We ran DFT-r2SCAN on Cl at a vacancy trap site in cubic vanadium (V) (space group Im$\bar{3}$m) (Cl adjacent to 10 V, relative to the vacancy-free host and Cl$_{2}$ gas) (remark: not checked against measurements; run without spin, though r2SCAN would give the crystal moments) and found that its E$_{sol}$ (no ZPE) is 0.96 eV and its dissolution energy including zero-point vibrational energy is 0.97 eV.
We ran harmonic transition-state theory on RPBE//rev-vdW-DF2 on the reaction SiBr3I* → SiBr2I* + Br* on Si-terminated HfSi(210) (axes b < c < a) (remark: an adsorbate has partly split; a pose with a barely broken bond is lower; a lower path, on which other bonds change too, may exist; the barrier may be too low, as DFT didn't follow the whole path; it probably has a faster way to split) and found that its log10(k$_{f}$/s⁻¹) at 200 °C is 8.8, its log10(k$_{f}$/s⁻¹) at 300 °C is 9.3 and its log10(k$_{f}$/s⁻¹) at 400 °C is 9.6.
When the etch step (*O)3SiF + HCl(g) + NH3(g) → (*O)2SiClF + *OH + NH3(g) (HCl breaking the Si-O back bond, with NH3 as the proton's relay) on α-cristobalite SiO2(101) with 4.9 single silanols per nm² (1.63 nm² cell) is calculated with RPBE//r2SCAN+rVV10 (remark: r2SCAN+rVV10 missed its lab check on barriers; a higher saddle may lie on the way; a proton is already shared or passed in the adsorbed state; the saddle covers only a later part of the step), the activation energy from the adsorbed state is 2.21 eV.
When the reaction Si-O + NH3 → Si-NH2 + H-O of one molecule with one Si-O bond in amorphous-phase La$_{2}$Si$_{2}$O$_{7}$ (at one 1.62 Å bond picked for a low transition state, with the attacked Si bonded to 4 O, and the leaving O to 1 Si and 2 La at angles of 85° and 125° to the bond, before the molecule comes) is calculated with r2SCAN+rVV10 (remark: a learned potential made the glass), the net Bader charge of the silicon atom under attack is 3.20 e and the leaving O Bader charge is -1.56 e.
We ran rev-vdW-DF2//r2SCAN+rVV10 on the reaction O-H* + Ta(NMe2)5 → O-Ta(NMe2)4* + HNMe2 (first ligand exchange) on hydroxylated beta-Ga$_{2}$O$_{3}$ (010) surface with 5.8 terminal and 5.8 bridging OH groups per square nanometre (periodic surface cell, 1.37 nm²) (remark: r2SCAN+rVV10 missed its lab check on barriers; other bonds change too; the path ends above the lowest product, and the step's own rise may be far lower) and found that its overall energy barrier including desorption (largest rise from any state to a later one) is 0.50 eV.
We ran ωB97M-V//ωB97X-D3(BJ) on the gas-phase reaction Mo(MeCp)(CO)(NO) + C6H5OH → MoH(OC6H5)(MeCp)(CO)(NO) (second reactant: a molecular model of a phenolic hydroxyl; surface modeled: an oxidised carbon mask, or a resist) and found that its transmission coefficient κ (Eckart tunneling, highest TS, 100 °C) is 1, its transmission coefficient κ (Eckart tunneling, highest TS, 200 °C) is 1, its transmission coefficient κ (Eckart tunneling, highest TS, 300 °C) is 1 and its transmission coefficient κ (Eckart tunneling, highest TS, 400 °C) is 1.
We ran r2SCAN on HSE06 geometries on a niobium–scandium defect pair (Nb$_{\mathrm{Zr}}$–Sc$_{\mathrm{Zr}}$) in monoclinic zirconium dioxide (space group P2$_{1}$/c) (charge -1, spin 1/2, about C1 symmetry, nucleus: O with 1 Nb at 2.04 Å and 2 Zr at 2.05 to 2.18 Å, 2.04 Å from the atom with the most spin) (remark: in a test radical the isotropic part was over 25% off the all-electron value) and found that its a$_{iso}$(¹⁷O) is -0.29 MHz and its anisotropic part b of the ¹⁷O hyperfine interaction (A∥ = a$_{iso}$ + 2b) is -2.89 MHz.
We ran LAK ΔSCF on r2SCAN geometries on an O atom (bonded to 3 Zr at 2.04 to 2.16 Å; 4.5 Å into the amorphous ZrO2 from the electrode's outer plane) in a stack of a-ZrO$_{2}$ with Pt(111) top and bottom electrodes (remark: atoms' shifts narrowly missed their lab check; one small model of the interface; the oxide's binding energies are probably too high) and found that its O 1s CEBE (zero at E$_{F}$, scale calibrated to one measured line) is 529.20 eV.
When Y on Zr's site in ZrSiO4 (space group I41/amd) (charge 0, spin 1/2, about C1 symmetry, nucleus: Y with 8 O at 2.22 to 2.39 Å, part of the defect, 4.83 Å from the atom with the most spin) is calculated with DFT-HSE06 (remark: the defect's images may have set the spin's place; the isotropic part lacks core polarization), the A$_{iso}$(⁸⁹Y) is -1.77 MHz and the ⁸⁹Y uniaxial hyperfine constant (A∥ − a$_{iso}$)/2 is -0.70 MHz.
When F bound to the Si vacancy in orthorhombic iridium monosilicide (IrSi) (space group Pnma) (F coordination: 4 Ir, incl. E$_{f}$(V_Si) vs. elemental Si, F source: F$_{2}$ gas) is calculated with RPBE on rescaled r2SCAN geometries (remark: not checked against measurements), the E$_{sol}$ (no ZPE) is 2.05 eV and the solution energy E$_{sol}$ with r²SCAN ZPE is 2.06 eV.
When a C atom (in C10H24N3W; bonded to 3 H and N; one of 2 alike) of the adsorbed product of the step O-H* + W(NtBu)2(NMe2)2 → O-W(NtBu)2(NMe2)* + HNMe2 on hydroxylated α-Al2O3(0001), with 15.3 bridging OH per nm² (coverage 0.73 per nm²) is calculated with HSE06 ΔSCF on r2SCAN+rVV10 geometries (remark: its lab check passed, but had no case like this; the product may have lower forms), the C 1s core-level binding energy (CLBE, from the surface's pre-adsorption vacuum level, aligned to one measured peak) is 289.47 eV.
We ran LAK on r2SCAN geometries on an O vacancy (charge +1; the missing O was bonded to 1 In and 2 Ga; nearest metals Ga at 1.6 Å, In at 1.8 Å, Ga at 2.6 Å, Ga at 3.3 Å and In at 3.4 Å) in amorphous In-Ga mixed oxide with a molar In-to-Ga ratio of 1:2 (remark: not checked against measurements; a learned potential made the glass; this form is never the stable one in HSE06) and found that its RMS field spread σ$_{B}$ of the whole In, Ga and H EPR hyperfine pattern about its center of gravity is 123.3 mT, its second-moment width √M$_{2}$ of the full In, Ga and H ESR hyperfine envelope omitting the nucleus with the largest share of M$_{2}$ is 59.5 mT and its effective fraction of the ~180-atom cell over which the spin is delocalised (participation ratio) is 0.044.
We ran r2SCAN+rVV10 on the etch step (*N)2(*NH)Si(OH) + H2O(g) + NH3(g) → (*N)2Si(OH)2···*NH2 + NH3(g) (H2O adding across the Si-N back bond (to *NH), with NH3 as the proton's relay) on (0001) face of beta-Si$_{3}$N$_{4}$ carrying 6.0 NH$_{2}$ and 6.0 NH groups per square nanometer (supercell cross-section 1.50 nm²) and found that its Δμ$_{⊥}$ per cell (outward positive, post-step minus pre-step surface, any gas product gone) is 0.08 e Å.
We ran CCSD(T)//ωB97X-D3(BJ) on the gas-phase dissociation HfCl2(NEtMe) → HfCl(NEtMe) + Cl (remark: not checked against measurements; the spin-orbit correction may lower a closed shell slightly too much) and found that its bond dissociation energy at 0 K is 5.04 eV.
We ran RPBE//rev-vdW-DF2 on the reaction CCCHCHCC* → CCHCHCC* + C* on Rh(100) and found that its transition-state energy relative to the adsorbed reactant is 1.23 eV.
When an O atom (bonded to 4 In; 2.38 Å from the defect) at interstitial H (charge -1; as a hydroxyl; nearest metals In at 2.5 Å, In at 2.6 Å, In at 2.8 Å, In at 2.9 Å and In at 3.3 Å) in amorphous In-Zn mixed oxide with a molar In-to-Zn ratio of 1:2 is calculated with LAK on r2SCAN geometries (remark: such values missed their lab check; a learned potential made the glass; metals trap two of the electrons, and in HSE06 such forms are almost never as stable as charge +1; includes a lasting rearrangement of the glass), the ¹⁷O quadrupole coupling constant (C_Q) is 1.67 MHz.
When a tantalum-on-hafnium substitution in HZO (HfZrO$_{4}$) (space group Pc) (polar orthorhombic phase, Hf and Zr in alternate (001) planes, charge -1, spin 1, about C1 symmetry, nucleus: Hf with 7 O at 2.05 to 2.27 Å, 3.53 Å from the atom with the most spin) is calculated with DD-PBE0 on HSE06 geometries (remark: hardly checked against measurements for such a metal; the isotropic part lacks core polarization), the isotropic hyperfine coupling constant of ¹⁷⁷Hf is 5.92 MHz and the ¹⁷⁷Hf anisotropic hyperfine parameter b (A∥ = a + 2b) is 0.24 MHz.
When a platinum-on-silicon substitution in zincblende SiGe (an ordered alloy, charge +1, spin 1/2, about C3v symmetry, nucleus: Ge with 3 Si at 2.39 to 2.42 Å and 1 Pt at 2.43 Å, 2.43 Å from the atom with the most spin, mean of 3 alike) is calculated with r2SCAN on HSE06 geometries (remark: sensitive to the k-mesh), the net spin within the atom's Voronoi cell is 0.036 electrons.
We ran PBEsol on r2SCAN geometries on Al on Si's site (3.0 Å into the amorphous SiO2 from the electrode's outer plane; nearest its centre are Al at 0.0 Å, O at 1.7 Å and O at 1.7 Å) in a stack of amorphous SiO$_{2}$ film with W(110) top and bottom electrodes and 1.8 × 10¹⁴ cm⁻² of extra oxygen (remark: atoms' shifts narrowly missed their lab check; one small model of the interface; the stack has a lower, rebuilt form; includes a wider rearrangement of the stack) and found that its initial-state Si 2p XPS shift produced by the defect at a single atomic site 3.1 Å from its center is -0.45 eV, its initial-state W 4f XPS shift produced by the defect at a single atomic site 3.2 Å from its center is -0.26 eV, its initial-state Si 2p XPS shift produced by the defect at a single atomic site 3.3 Å from its center is -0.49 eV, its initial-state O 1s XPS shift produced by the defect at a single atomic site 3.4 Å from its center is -0.54 eV, its defect-induced O 1s BE shift without final-state effects (one atom 3.5 Å from the defect center, lower signed value of the 2 site types there) is -0.35 eV and its defect-induced O 1s core-level binding energy shift (initial-state approximation, single atom at 3.5 Å from the defect centre, higher-valued of 2 groups there) is 0.12 eV.
We ran HSE06-D3(BJ)//r2SCAN+rVV10 on the reaction Sn(N2H4)2* + 4 F* → Sn vacancy + SnF4(N2H4)2(g) at a top Sn atom (originally bonded to 5 O and 1 F) on fluorinated rutile SnO2(110), with 9.3 F per nm² (1.29 nm² cell) (remark: not checked against measurements; a state may be metastable; sensitive to the slab's thickness) and found that its etch product desorption energy is 3.75 eV.
When a surface Hf atom (bonded to 5 O, and to Cl of the adsorbate; 1.7 Å below the adsorbate-free surface's top heavy atom) beside reacted SiMe3Cl (split into C3H9Si (on O) and Cl (on Hf)) on bare amorphous HfO$_{2}$ substrate (at a coverage of 0.84/nm²) is calculated with PBEsol ΔSCF on r2SCAN+rVV10 geometries (remark: its lab check passed, but had no case like this; one small patch, and a learned potential made the glass; its calibration, in a metal, may not carry over; other products may be lower; less sure for a transition metal in a compound), the Hf 4f7/2 core-level binding energy (CLBE, from the surface's pre-adsorption vacuum level, aligned to one measured peak) is 21.67 eV.
When the reaction Ir(cod)(Cp)* → Ir(cyclo[CCHCHCHCH])(cod)* + H* on Ir(211) precovered with 7.7 NH per nm² (1.82 nm² cell, cod: 1,5-cyclooctadiene) is calculated with r2SCAN+rVV10//rev-vdW-DF2 (remark: the same calculation in rev-vdW-DF2 missed its lab check on clean surfaces' barriers; the clean surface was searched harder than the layer; the clean surface's value is doubtful; it binds differently on the clean surface), the change in transition-state energy from the clean surface, with both energies relative to the gas is 2.86 eV.
We ran DD-RSH-CAM on a silicon-on-bismuth substitution in rhombohedral bismuth telluride (space group R$\bar{3}$m) and found that its d$_{NN}$(Si–Te) at q = +1 is 2.57 Å, its displacement of Si from the lattice site in charge state +1 is 0.77 Å, its d$_{NN}$(Si–Te) at q = -1 is 2.76 Å and its displacement of Si from the lattice site in charge state -1 is 0.06 Å.
We ran ωB97M-V/SMD//B3LYP-D4 with no outer waters on [In(C$_{4}$H$_{4}$O$_{6}$)(OH)(H$_{2}$O)$_{4}$] dissolved in water (octahedral, singlet, ligand bound by 1 carboxyl O, protonated at alcohol O ×2; ligand, in any protonation state: L-tartrate) and found that its E$_{HOMO}$ is -9.814 eV, its ε$_{LUMO}$ (orbital may be diffuse) is 0.229 eV, its gas-to-solution transfer energy (continuum solvent model) is -221.9 kJ mol⁻¹ and its molecular dipole moment is 13.35 D.
When GaN in the flat-layer P6_3/mmc-type hexagonal structure (planarity imposed), with Zn on 8.33% and Zr on 8.33% of cation sites (film constrained in plane to the (0001) net of the wurtzite phase, equibiaxial strain -2%, alloy modeled by one Ga$_{40}$Zn$_{4}$Zr$_{4}$N$_{48}$ SQS) is calculated with DFT (LDA) (remark: the same calculation in HSE06 missed its lab check), the computed bandgap energy (counting any defect levels) is 1.8 eV.
We ran DFT-r2SCAN on a silicon–strontium defect pair (Si$_{\mathrm{La}}$–Sr$_{\mathrm{La}}$) in A-lanthana (lowest-energy configuration for each charge state) (remark: not checked against measurements) and found that its Ω$_{rel}$ at q = 0 is -3.2 Å3, its biaxial strain coefficient of the formation energy, (001) plane, tensile strain positive, charge state q = 0 is 251 meV/%, its strain derivative of the defect formation energy for uniaxial stress along [100] (tensile strain positive), charge state 0, minimum over defect orientations is 42 meV/% and its rate of change of the formation energy with uniaxial-stress tensile strain along [100], q = 0, highest value over orientations is 51 meV/%.
We ran DFT-HSE06 on Mn on Ga's site next to interstitial Li in wurtzite GaN (space group P63mc) (charge 0, spin 5/2, about Cs symmetry, nucleus: Mn with 4 N at 1.99 to 2.15 Å and 1 Li at 2.31 Å, part of the defect and with the most spin) (remark: not checked against measurements) and found that its manganese-55 quadrupolar coupling constant is -43.5 MHz and its η$_{EFG}$ is 0.49.
When the surface reaction HCOOH_ads → COOH_ads + H_ads on single-crystal Pt(111) is calculated with optB88-vdW//rev-vdW-DF2 (remark: not checked against measurements), the energy change of the surface reaction, each species adsorbed on its own is -0.34 eV.
We ran LDA on r2SCAN+rVV10 geometries on a polar o-phase (Pca21) Hf$_{0.5}$Zr$_{0.5}$O$_{2}$ (111) layer between two grounded Pt (111) contacts (6 cation planes thick, ordered alloy, fcc Pt strained to fit the film, abrupt single-domain model, polarization counted from cubic fluorite, with 1/2 H added for each outermost cation at its top interface, polarized toward the top interface) (remark: not checked against measurements; an electrode reconstructed; an electrode reconstructed in the reference capacitor; includes any change in the interface's reconstruction) and found that its energy change from the stoichiometric interface, relative to H$_{2}$ at 0 K, uncorrected is -0.42 eV per H added.
We ran r2SCAN+rVV10 on an N atom (bonded to 2 C and Si, and to Cu of the surface) of intact adsorbed trimethyl(pyrrolidino)silane on bare Cu(111) surface (at a coverage of 0.67/nm²) and found that its distance from N to its nearest bonded C neighbour is 1.50 Å, its longest N–C bond is 1.51 Å, its N-Si bond distance is 1.79 Å, its nitrogen–copper bond distance to the surface is 2.36 Å and its height above the topmost non-hydrogen atom of the adsorbate-free surface is 2.6 Å.
When an added chlorine atom in amorphous Ru$_{72}$B$_{28}$ (averaged over structural models, ZPE neglected) is calculated with RPBE on rescaled r2SCAN geometries (remark: not checked against measurements; a most stable site has a host atom moved to another place, and a lower one may have been missed; one hop may have a higher saddle; leaves out a cell with no converged saddle; for H in metallic glasses such barriers are mostly above the measured ones; a learned potential made the glass), the diffusion activation energy E$_{D}$ is 2.42 eV.
When an O vacancy with added 2 H (charge +2; 1.7 Å into the amorphous InGaZnO4 from the interface; nearest its centre are H at 1.4 Å, O at 1.6 Å and Zn at 2.1 Å) in a stack of bilayer of a-Al$_{2}$O$_{3}$ on top of a-InGaZnO$_{4}$ is calculated with PBEsol on HSE06 geometries (remark: atoms' shifts narrowly missed their lab check; one small model of the interface), the initial-state O 1s XPS shift produced by the defect at a single atomic site 1.6 Å from its center is 0.54 eV, the initial-state Zn 2p XPS shift produced by the defect at a single atomic site 2.1 Å from its center is 1.07 eV, the initial-state O 1s XPS shift produced by the defect at a single atomic site 2.2 Å from its center is 0.47 eV, the defect-induced Ga 2p BE shift without final-state effects (one atom 2.4 Å from the defect center, lower signed value of the 2 site types there) is 0.50 eV, the defect-induced Ga 2p core-level binding energy shift (initial-state approximation, single atom at 2.4 Å from the defect centre, higher-valued of 2 groups there) is 0.88 eV and the initial-state Ga 2p XPS shift produced by the defect at a single atomic site 3.0 Å from its center is 0.86 eV.